Simulation summary

We ran rev-vdW-DF2 on ZrMo₂O₈ (space group #164) (-1% uniaxial strain along [11-20]) and found that its me* is 0.87 m0.

When Sr₂Nb₂O₇ (space group #12) is calculated with DFT-r2SCAN (remark: doubtful), the me* is 2.20 m0.

We ran DFT-r2SCAN on AgNa₂VSe₄ (space group #121) (on the lattice of KNa2VSe4) and found that its me* is 0.71 m0.

We ran DFT-HSE06 on NaCN (space group Cc) (at 0.5 GPa) and found that its me* is 0.85 m0.

We ran DFT-PBEsol on Mg₄WTe₃O₁₆ (space group #5) (-3% biaxial strain in the (001) plane, other dimensions held) and found that its me* is 0.53 m0.

When LaTaO₄ (space group #115) is calculated with mBJ, the me* is 1.04 m0.

We ran DFT-r2SCAN on CdGa₄Sb₄Se (space group #160) and found that its me* is 0.03 m0.

We ran DFT-HSE06 on SrTa₂O₆ (space group #162) (+1.2% biaxial strain in the (10-10) plane) (remark: doubtful) and found that its me* is 1.44 m0.

When RbAsH₄ (space group #5) is calculated with DFT-PBEsol, the me* is 0.44 m0.

We ran DFT-r2SCAN on WO₃ (space group #113) (+3% shear strain between [110] and [001]) and found that its me* is 0.37 m0. Experiment gives unstrained WO3 (P21/c) an electron mass of 0.9 m_e (298 K, approximate value).

When MgZnSe2 (space group P3m1) (+4.5% uniaxial strain along [0001]) is calculated with DFT-PBEsol, the me* is 0.12 m0.

When In₂B₃N₅ (space group #119) is calculated with DFT-r2SCAN, the me* is 0.23 m0.

When La₂Zr₂O₇ pyrochlore (-2% biaxial strain in the (001) plane) is calculated with DFT-r2SCAN, the me* is 1.03 m0.

We ran WC on SrPbSn₂O₆ (space group #121) and found that its me* is 0.41 m0.

When C15H10O2 (space group P-1) (at 1.5 GPa) is calculated with rVV10, the me* is 1.45 m0.

We ran DFT-HSE06 on PbGeBr₄ (space group #10) and found that its me* is 0.39 m0.

When KZnCoH₆ (space group #149) is calculated with TASK, the me* is 1.25 m0.

We ran mBEEF on TlIBr₆ (space group #166) and found that its me* is 0.56 m0.

When Sc4Sb2Se9 (space group Cm) is calculated with DFT (LDA) (remark: doubtful), the me* is 0.86 m0.

We ran DFT-r2SCAN on Ca5Bi2OSe (space group P4/mmm) and found that its me* is 0.25 m0.

We ran HISS on Ca4SbBr5 (space group C2/m) and found that its me* is 0.46 m0.

When K₄HgP₂ (space group #166) (+1% biaxial strain in the (11-20) plane) is calculated with GLLB-SC, the me* is 0.38 m0.

We ran DFT-r2SCAN on PbCdSe₂ (space group #156) and found that its me* is 0.25 m0.

When kyanite (Al₂SiO₅) is calculated with DFT-PBEsol, the me* is 0.40 m0.

When PbAt₂ (space group #186) is calculated with r²SCAN+rVV10, the me* is 0.22 m0.

We ran r²SCAN+D3(BJ) on stibnite Sb2S3 (space group Pnma) (-1.5% uniaxial strain along [001]) and found that its me* is 0.40 m0.

We ran DFT-HSE06 on rutile SnO2 (space group P42/mnm) and found that its me* is 0.23 m0. In the lab, it shows an electron mass of 0.3 m_e (density-of-states).

We ran DFT-r2SCAN on zinc-blende AlN and found that its me* is 0.37 m0.

When Mg3Cd3S4Se2 (space group P3m1) (-3% biaxial strain in the (0001) plane) is calculated with GLLB-SC, the me* is 0.24 m0.

We ran vdW-DF on SnZrO₃ (space group #38) and found that its me* is 0.40 m0.

We ran DFT-r2SCAN on RbF (space group #160) and found that its me* is 0.49 m0.

When Al₂Ti₂O₇ (space group #15) (at 3 GPa) is calculated with TPSS, the me* is 2.41 m0.